O vacancy in low-density a-InGaZnO<sub>4</sub> (density 5.24 g/cm³), site-averaged; DD-PBE0 (remark: a learned potential made the glass; not checked against measurements); smallest single-jump barrier for the vacancy to move, charge +2 0.74 eV
an O vacancy holding two H in amorphous In-Ga-Zn oxide (In:Ga:Zn = 2:3:1), mean over sites; DD-PBE0 (remark: a learned potential made the glass; not checked against measurements); minimum activation barrier for one-step conversion of two M–H bonds to one M–H bond and one O–H bond at charge 0 1.48 eV
interstitial hydrogen in amorphous indium zinc oxide (In:Zn = 1:5), site-averaged; HSE06 (remark: a learned potential made the glass; not checked against measurements); minimum activation energy for a single proton jump to another O, charge state +1 0.66 eV
interstitial H in amorphous Ga2O3, mean over sites; r2SCAN (remark: a learned potential made the glass; not checked against measurements); minimum activation energy for a single proton jump to another O, charge state +1 0.67 eV; ΔE‡ of the lowest-barrier hop from H on metal to hydroxyl, defect charge -1 1.33 eV
O vacancy occupied by two H in amorphous In-Zn oxide with In:Zn = 2:1, site-averaged; DD-PBE0 (remark: a learned potential made the glass; not checked against measurements; in r2SCAN it would probably ionise first at some sites); E<sub>a</sub>,min of a single metal-to-metal H hop, q = 0 0.92 eV
an O vacancy in amorphous Ga-Zn oxide (Ga:Zn = 1:2), mean over sites; r2SCAN (remark: a learned potential made the glass; not checked against measurements); smallest single-jump barrier for the vacancy to move, charge +2 0.73 eV
interstitial H in amorphous Ga-Zn oxide (Ga:Zn = 1:1), mean over sites; DD-PBE0 (remark: a learned potential made the glass; not checked against measurements; in r2SCAN it would probably ionise first at some sites); E<sub>a</sub>,min of a single metal-to-metal H hop, q = -1 0.81 eV
H_i in a-In-Ga-Zn-O (In:Ga:Zn = 3:1:2), site-averaged; DD-PBE0 (remark: a learned potential made the glass; not checked against measurements; in r2SCAN it would probably ionise first at some sites); E<sub>a</sub>,min of a single metal-to-metal H hop, q = -1 0.84 eV
interstitial H in amorphous In-Ga oxide (In:Ga = 1:2), mean over 3 sites with 2 In + 1 Ga around the site; HSE06 (remark: a learned potential made the glass; not checked against measurements; in r2SCAN it would probably ionise first at some sites; a larger cell would probably lower r2SCAN's barrier at most sites); ΔE‡ of the lowest-barrier hop from H on metal to hydroxyl, defect charge -1 1.24 eV
vacant O site in amorphous In–Ga–Zn oxide (In:Ga:Zn = 5:1:6), site-averaged; HSE06 (remark: a learned potential made the glass; not checked against measurements); smallest single-jump barrier for the vacancy to move, charge +2 0.53 eV
interstitial hydrogen in amorphous indium zinc oxide (In:Zn = 1:1), site-averaged; HSE06 (relaxed in HSE06) (remark: a learned potential made the glass; not checked against measurements); minimum activation energy for a single proton jump to another O, charge state +1 0.71 eV
V_O filled by two H in amorphous In-Ga-Zn-O, In:Ga:Zn = 4:2:3, site-averaged; DD-PBE0 (remark: a learned potential made the glass; not checked against measurements; in r2SCAN it would probably ionise first at some sites; a larger cell would probably lower r2SCAN's barrier at some sites); minimum activation barrier for one-step conversion of two M–H bonds to one M–H bond and one O–H bond at charge 0 1.01 eV
O vacancy occupied by two H in amorphous In-Zn oxide with In:Zn = 1:3, site-averaged; HSE06 (remark: a learned potential made the glass; not checked against measurements; in r2SCAN it would probably ionise first at some sites; a larger cell would probably lower r2SCAN's barrier at some sites); minimum activation barrier for one-step conversion of two M–H bonds to one M–H bond and one O–H bond at charge 0 1.29 eV
interstitial H<sub>2</sub> molecule in a-InGaO with In:Ga = 2:1, averaged over void-adjacent sites; r2SCAN (remark: a learned potential made the glass; not checked against measurements); lowest single-hop E<sub>a</sub> (H<sub>2</sub> → metal–H + OH, q = 0) 0.71 eV; E<sub>mig</sub> of the lowest-barrier single jump of H<sub>2</sub> at q = 0 1.26 eV
intact H<sub>2</sub> molecule in the interstitial space of amorphous In–Ga–Zn oxide (In/Ga/Zn = 1/1/4), averaged over void-adjacent sites; HSE06 (relaxed in HSE06) (remark: a learned potential made the glass; not checked against measurements); lowest single-hop E<sub>a</sub> (H<sub>2</sub> → metal–H + OH, q = 0) 0.40 eV; E<sub>mig</sub> of the lowest-barrier single jump of H<sub>2</sub> at q = 0 0.87 eV
V_O filled by two H in amorphous In-Ga-Zn-O, In:Ga:Zn = 1:4:1, site-averaged; r2SCAN (remark: a learned potential made the glass; not checked against measurements); E<sub>a</sub>,min of a single metal-to-metal H hop, q = 0 0.88 eV; minimum activation barrier for one-step conversion of two M–H bonds to one M–H bond and one O–H bond at charge 0 1.06 eV; lowest activation energy E<sub>a</sub> for forming H<sub>2</sub> from two metal–hydrogen bonds in one step (charge 0) 1.36 eV
interstitial H in amorphous In-Ga-Zn oxide (In:Ga:Zn = 2:1:3), mean over 8 sites with 2 In + 1 Zn around the hydroxyl's O; HSE06 (remark: a learned potential made the glass; not checked against measurements); minimum activation energy for a single proton jump to another O, charge state +1 0.53 eV
H_i in a-In-Ga-Zn-O (In:Ga:Zn = 3:2:1), arithmetic mean of 5 sites, each with 1 In and 1 Ga adjacent to the hydroxyl group's O atom; HSE06 (remark: a learned potential made the glass; not checked against measurements); minimum activation energy for a single proton jump to another O, charge state +1 0.98 eV
H_O (one H on an O site) in amorphous In-Ga-Zn oxide with In:Ga:Zn = 2:1:1, site-averaged; HSE06 (relaxed in HSE06) (remark: a learned potential made the glass; not checked against measurements); ΔE‡ of the lowest-barrier hop from H on metal to hydroxyl, defect charge +1 1.25 eV; E<sub>a</sub>,min of a single metal-to-metal H hop, q = +1 1.72 eV
H_i in a-In-Ga-Zn-O (In:Ga:Zn = 5:1:3), site-averaged; HISS (remark: a learned potential made the glass; not checked against measurements; in r2SCAN it would probably ionise first at some sites; a larger cell would probably lower r2SCAN's barrier at some sites); E<sub>a</sub>,min of a single metal-to-metal H hop, q = -1 0.83 eV
H_i in a-In-Ga-Zn-O (In:Ga:Zn = 3:1:1), site-averaged; HISS (remark: a learned potential made the glass; not checked against measurements; in r2SCAN it would probably ionise first at some sites); E<sub>a</sub>,min of a single metal-to-metal H hop, q = -1 0.83 eV
vacant O site in amorphous In–Ga–Zn oxide (In:Ga:Zn = 2:1:2), site-averaged; HSE06 (relaxed in HSE06) (remark: a learned potential made the glass; not checked against measurements); smallest single-jump barrier for the vacancy to move, charge +2 0.60 eV
oxygen vacancy in amorphous Ga–Zn–O (Ga:Zn = 5:1), site-averaged; HISS (remark: a learned potential made the glass; not checked against measurements); smallest single-jump barrier for the vacancy to move, charge +2 0.80 eV
interstitial H in amorphous In2O3, mean over sites; HSE06 (remark: a learned potential made the glass; not checked against measurements; in r2SCAN it would probably ionise first at some sites; a larger cell would probably lower r2SCAN's barrier at some sites); E<sub>a</sub>,min of a single metal-to-metal H hop, q = -1 0.76 eV
intact H<sub>2</sub> molecule in the interstitial space of amorphous In–Ga–Zn oxide (In/Ga/Zn = 1/2/1), averaged over void-adjacent sites; HISS (remark: a learned potential made the glass; not checked against measurements); lowest single-hop E<sub>a</sub> (H<sub>2</sub> → metal–H + OH, q = 0) 0.62 eV; E<sub>mig</sub> of the lowest-barrier single jump of H<sub>2</sub> at q = 0 0.98 eV
interstitial hydrogen in amorphous indium zinc oxide (In:Zn = 5:1), site-averaged; DD-PBE0 (remark: a learned potential made the glass; not checked against measurements; in r2SCAN it would probably ionise first at some sites; a larger cell would probably lower r2SCAN's barrier at some sites); E<sub>a</sub>,min of a single metal-to-metal H hop, q = -1 0.83 eV
V_O filled by two H in amorphous In-Ga-Zn-O, In:Ga:Zn = 10:1:1, site-averaged; DD-PBE0 (remark: a learned potential made the glass; not checked against measurements; a larger cell would probably lower r2SCAN's barrier at most sites); lowest activation energy E<sub>a</sub> for forming H<sub>2</sub> from two metal–hydrogen bonds in one step (charge 0) 1.36 eV
V_O filled by two H in amorphous In-Ga-Zn-O, In:Ga:Zn = 1:1:2, site-averaged; HISS (remark: a learned potential made the glass; not checked against measurements; in r2SCAN it would probably ionise first at some sites); E<sub>a</sub>,min of a single metal-to-metal H hop, q = 0 1.03 eV; lowest activation energy E<sub>a</sub> for forming H<sub>2</sub> from two metal–hydrogen bonds in one step (charge 0) 1.47 eV; minimum activation barrier for one-step conversion of two M–H bonds to one M–H bond and one O–H bond at charge 0 1.32 eV
interstitial hydrogen in amorphous gallium zinc oxide (Ga:Zn = 2:1), site-averaged; HSE06 (remark: a learned potential made the glass; not checked against measurements; in r2SCAN it would probably ionise first at some sites); E<sub>a</sub>,min of a single metal-to-metal H hop, q = -1 0.85 eV
interstitial H<sub>2</sub> molecule in a-InZnO with In:Zn = 1:2, averaged over void-adjacent sites; r2SCAN (remark: a learned potential made the glass; not checked against measurements); lowest single-hop E<sub>a</sub> (H<sub>2</sub> → metal–H + OH, q = 0) 0.38 eV; E<sub>mig</sub> of the lowest-barrier single jump of H<sub>2</sub> at q = 0 1.11 eV
H_i in a-In-Ga-Zn-O (In:Ga:Zn = 4:1:1), site-averaged; HSE06 (relaxed in HSE06) (remark: a learned potential made the glass; not checked against measurements); minimum activation energy for a single proton jump to another O, charge state +1 0.57 eV
H at an O vacancy site in amorphous In Ga oxide with In and Ga in the atomic ratio 3:1, site-averaged; HSE06 (remark: a learned potential made the glass; not checked against measurements; in r2SCAN it would probably ionise first at some sites); ΔE‡ of the lowest-barrier hop from H on metal to hydroxyl, defect charge +1 1.21 eV; E<sub>a</sub>,min of a single metal-to-metal H hop, q = +1 1.59 eV